| crystal | space group | functional | result |
|---|---|---|---|
| AlGeO6Ta | P4_2nm | PET-OMat-S+D3(BJ) (machine-learned potential) | volume 10.1 Å³/atom |
| Al$_{2}$Ge$_{2}$Te$_{7}$ | C2/m, #12 | PBEsol | formation energy -0.03 eV/atom |